DFT results

Crystal	Space group	System	Theory	Surface energy per unit area [J/m²]
Mo5B3	I4/mcm	(103) surface	DFT (r2SCAN)	3.27
Mg3SbN	Pm-3m	(110) surface	r2SCAN+rVV10	1.24
PrNHCl	Pnma	(101) surface	r2SCAN+rVV10	0.45
D03 Fe3Ga	-	(100) surface	DFT (r2SCAN)	2.07